Simulation summary

According to PBE, monoclinic Cd1 Mn1 Se2 (C2/m, No. 12) (+1% biaxial strain parallel to (010), zero out-of-plane strain) has a magnetization M of 0.00 μ_B/atom. According to LDA, monoclinic O4 Ti1 V1 (P2_1/c, No. 14) has a magnetization M of 0.17 μ_B/atom.